[r²SCAN+rVV10] 9-cation-layer (11-20) free-standing slab of La2O3 in the hexagonal P-3m1 phase, hkl relative to a 3.9 Å × 3.9 Å × 6.1 Å cell, unpassivated (remark: not checked against measurements): mean bond length of O bound to 3 cations (at the surface) = 2.37 Å, mean Bader charge of O bound to 3 cations (at the surface) = -1.37 e, mean bond length of O bound to 4 cations (at the surface) = 2.50 Å, mean Bader charge of O bound to 4 cations (at the surface) = -1.40 e
[rev-vdW-DF2] atomic I adsorbed on Rh(111) precovered with 1.9 (MeCp) per nm², in-plane cell area 1.57 nm² (remark: this method missed its lab check on clean surfaces; the clean surface's cell may differ in width): change in adsorption energy from the clean surface (positive if weaker) = 0.05 eV
[r²SCAN+rVV10] a rearranged form of α-cristobalite SiO2(101) with NH2, after adsorbing 1.2 HCl per nm², 1.63 nm² cell (remark: from a provisional projection; the surface is metastable, as it has a lower form): mean ICOHP of the intact back bonds to O before the modification (surface Si bonded to 1 Cl of the added atoms) = -8.91 eV, mean ICOHP of the intact back bonds to O after the modification (surface Si bonded to 1 Cl of the added atoms) = -9.05 eV
[r²SCAN+rVV10] Ge(100)-(2×1) with every dimer capped by one SH and one H, the SH groups aligned on one side of the row, surface S atom (bonded to Ge, and to Hf of the adsorbate; accepting an H bond from S; 0.1 Å below the adsorbate-free surface's top heavy atom) beside the adsorbed product of the step S-H* + HfCl4 → S-HfCl3* + HCl, θ = 0.78 nm⁻² (remark: the product may have lower forms): bond length S-Ge = 2.24 Å, bond length S-Hf (to the adsorbate) = 2.42 Å, hydrogen-bond length from H to its acceptor (accepted from S) = 2.60 Å
[r²SCAN+rVV10] a 5-layer stack of MoSe2 in AbA BcB CaC BcB CaC stacking, sites lettered from the bottom, anions in capitals: spacing between the facing atomic planes of layers 1 and 2 (from the bottom) = 3.251 Å, spacing between the facing atomic planes of layers 2 and 3 (from the bottom) = 3.243 Å, spacing between the facing atomic planes of layers 3 and 4 (from the bottom) = 3.245 Å, spacing between the facing atomic planes of layers 4 and 5 (from the bottom) = 3.251 Å
[r²SCAN+rVV10] ZrSSe monolayer on a GaSe monolayer in AbbA BcA stacking, with ZrSSe ordered Se-Zr-S from the bottom, sites labeled bottom to top, uppercase for anions and lowercase for cations, strained to the same lattice parameter (remark: not checked against measurements): interlayer spacing between the facing atomic planes = 3.196 Å, electrostatic potential step (vacuum above minus below) = -24.0 mV, interlayer shear mode of rigid layers = 15.5 cm-1, interlayer breathing mode of rigid layers = 29.9 cm-1, electron transfer from the lower layer to the upper = 2.56 ×10¹² cm⁻²
[HSE06 on r²SCAN+rVV10 geometries] HfO2:(Y,W) in the polar Pca2₁ phase, on 12.5% and 6.25% of cation sites respectively, unstressed, one Hf26Y4W2O64 SQS, +P to −P along the lowest unconstrained path located, 32 f.u. switched (remark: not checked against measurements; the saddle is unconfirmed; its saddle is one of uniform reversal): switching barrier = 16.6 meV per formula unit
[r²SCAN+rVV10] bare Ir(111), band of the C-H stretch of CH2 bonded to C and Ir (the lower in wavenumber of 2 such; one mode per cell) at the reacting site after the step ZnEt* → Zn* + Et* (earlier: ZnEt2 dissociates at its bond to Et), 1.0 nm² cell (remark: not checked against measurements; noisy force constants; the product may have lower forms): infrared intensity (per cell, field normal to the surface) = 0.1 km/mol
[ωB97M-V/SMD//B3LYP-D4] aqueous cleavage of the Zn-O bond of Zn(OH)(H2O)2-OZn(OH)(H2O)2 (a cluster model of an oxide of In, Ga, Zn or Sn, such as IGZO or ITO) by Cl⁻, 3 extra explicit H2O, [etchant] = 1 M, incoming ligand coordinates to the metal first (remark: this method missed its lab check; includes the metal's uptake of water; the metal may hold too few waters; forms with a further bridge, which can be much lower, were left out): electronic energy of the intermediate relative to the separated reactants (with the bond whole and a new group other than water on the metal) = -109.0 kJ/mol
[HSE06 on r²SCAN geometries] amorphous oxide of Ga and Zn in the atomic ratio 1:5, Zn atom (bonded to 3 O; to 4 O without the defect; 1.68 Å from the defect) at an O vacancy (charge 0; the missing O was bonded to 4 Zn; nearest metals Zn at 1.6 Å, Zn at 1.7 Å, Zn at 1.7 Å, Zn at 2.0 Å and Zn at 3.1 Å) (remark: such values missed their lab check; a learned potential made the glass; the sign means little, as η is near 1): quadrupole coupling C_Q of ⁶⁷Zn = -17.1 MHz
[r²SCAN with semicore states] non-crystalline Ga2O3, Ga atom (bonded to 5 O at 1.90 to 2.00 Å), non-defective cell, melt-quench realization 7 (remark: such values missed their lab check; a learned potential made the glass): quadrupole coupling C_Q of ⁷¹Ga = 19.5 MHz
[DFT-r2SCAN] indium(III) arsenide in F-43m, under (111)[11-2] shear, all other stress components relaxed: true shear stress (at 42% shear strain) = 3.72 GPa